## In3AlGa2S3Se3 (Cm), sheet, 2 layers
PBE+D3(BJ) results
mean nearest-neighbour distance: 2.491 Å
geometric thickness (center to center of the outermost atoms): 13.01 Å
mean interlayer distance: 7.890 Å

## HgS (P6₃mc), (101̄0)-oriented surface, 3.6 Å thick film
PBEsol results
mean nearest-neighbour distance: 2.355 Å
slab thickness between the outermost nuclei: 3.655 Å
minimum atomic pair distance r_min: 2.281 Å

## Mg₅Pb (P6̄2m), (101̄0)-oriented surface, 19.3 Å thick film
PBEsol results
mean nearest-neighbour distance: 3.140 Å
slab thickness between the outermost nuclei: 17.59 Å
minimum atomic pair distance r_min: 3.042 Å

## W₃GeSi₅ (Fmm2), (0 1 0)-oriented surface, 20.5 Å thick film
PBEsol results
mean nearest-neighbour distance: 2.561 Å
slab thickness between the outermost nuclei: 18.42 Å
minimum atomic pair distance r_min: 2.498 Å

## Ta₂MoCo (Fm3̄m), (1 1 0)-oriented surface, 4.4 Å thick film
PBEsol results
mean nearest-neighbour distance: 2.495 Å
slab thickness between the outermost nuclei: 2.166 Å
minimum atomic pair distance r_min: 2.469 Å

## AgCu4Al5 (Cm), (010) surface, 6.1 Å film
PBEsol results
mean nearest-neighbour distance: 2.489 Å
slab thickness between the outermost nuclei: 4.330 Å
minimum atomic pair distance r_min: 2.426 Å

## Co₂Cu (P2/m), (0 0 1)-oriented surface, 12.1 Å thick film
PBEsol results
mean nearest-neighbour distance: 2.403 Å
slab thickness between the outermost nuclei: 10.19 Å
minimum atomic pair distance r_min: 2.345 Å

## 3R-MoS2 (R3m), sheet, 2 layers
rVV10 results
mean nearest-neighbour distance: 2.435 Å
geometric thickness (center to center of the outermost atoms): 9.342 Å
mean interlayer distance: 6.188 Å

## ZrSiN₂O (Cc), (0 1 0)-oriented surface, 8.6 Å thick film
PBE results
mean nearest-neighbour distance: 1.723 Å
slab thickness between the outermost nuclei: 7.610 Å
minimum atomic pair distance r_min: 1.617 Å

## bcc Fe (Im3̄m), (1 1 1)-oriented surface, 9.8 Å thick film
PBE results
mean nearest-neighbour distance: 2.406 Å
slab thickness between the outermost nuclei: 8.866 Å
minimum atomic pair distance r_min: 2.380 Å

## MnP-type PtSi, (0 1 0)-oriented surface, 7.3 Å thick film
PBE results
mean nearest-neighbour distance: 2.396 Å
slab thickness between the outermost nuclei: 5.414 Å
minimum atomic pair distance r_min: 2.369 Å

## In₂GaSe₄ (P3m1), two-dimensional (2D) nanosheet, N = 2 layers
PBE+D3(BJ) results
mean nearest-neighbour distance: 2.584 Å
geometric thickness (center to center of the outermost atoms): 23.59 Å
mean interlayer distance: 13.28 Å

## zincblende BP, (1 1 0)-oriented surface, 4.8 Å thick film
PBEsol results
mean nearest-neighbour distance: 1.921 Å
slab thickness between the outermost nuclei: 3.522 Å
minimum atomic pair distance r_min: 1.913 Å

## GaN, (110) film, about 11 Å thick, with B for the outermost Ga
PBEsol results
mean nearest-neighbour distance: 1.770 Å
geometric thickness (center to center of the outermost atoms): 8.819 Å
substituent–host NN distance in the slab: 1.471 Å

## ScAlN2 (I41/amd), (001) surface, 8.4 Å film
PBEsol results
mean nearest-neighbour distance: 2.046 Å
slab thickness between the outermost nuclei: 6.462 Å
minimum atomic pair distance r_min: 1.911 Å

## 1T-FeCl2 (P-3m1), sheet, 3 layers
rev-vdW-DF2 results
mean nearest-neighbour distance: 2.450 Å
geometric thickness (center to center of the outermost atoms): 14.57 Å
mean interlayer distance: 5.874 Å

## Ta2O5 (Cmmm), (110) surface, 11.1 Å film
PBE results
mean nearest-neighbour distance: 1.915 Å
slab thickness between the outermost nuclei: 9.587 Å
minimum atomic pair distance r_min: 1.841 Å

## Ga₃PAs₂ (P3m1), (112̄0)-oriented surface, 5.9 Å thick film
PBEsol results
mean nearest-neighbour distance: 2.391 Å
slab thickness between the outermost nuclei: 4.515 Å
minimum atomic pair distance r_min: 2.322 Å

## Hf₂Mo₂CN (Cmmm), (1 0 0)-oriented surface, 7.0 Å thick film
PBEsol results
mean nearest-neighbour distance: 2.107 Å
slab thickness between the outermost nuclei: 5.954 Å
minimum atomic pair distance r_min: 1.985 Å

## AlAs, (110)-oriented film, t ≈ 12 Å, outermost As atoms replaced with P
r2SCAN results
mean nearest-neighbour distance: 2.393 Å
geometric thickness (center to center of the outermost atoms): 10.16 Å
substituent–host NN distance in the slab: 2.343 Å

## Na₅SrCaP₃ (I4̄m2), (1 0 0)-oriented surface, 7.4 Å thick film
PBE results
remark: doubtful: the cell's symmetry or starting geometry may have kept it from a lower structure
mean nearest-neighbour distance: 2.913 Å
slab thickness between the outermost nuclei: 6.184 Å
minimum atomic pair distance r_min: 2.801 Å

## PdAg₃ (P6̄m2), (112̄0)-oriented surface, 5.6 Å thick film
PBEsol results
mean nearest-neighbour distance: 2.720 Å
slab thickness between the outermost nuclei: 4.101 Å
minimum atomic pair distance r_min: 2.670 Å

## Bi₂Sb₄Te₉ (Cm), two-dimensional (2D) nanosheet, N = 2 layers
r2SCAN+D3(BJ) results
mean nearest-neighbour distance: 3.035 Å
geometric thickness (center to center of the outermost atoms): 17.91 Å
mean interlayer distance: 10.44 Å

## BaSrF₂Cl₂ (Imma), (1 1 0)-oriented surface, 6.5 Å thick film
PBE results
mean nearest-neighbour distance: 2.634 Å
slab thickness between the outermost nuclei: 5.917 Å
minimum atomic pair distance r_min: 2.321 Å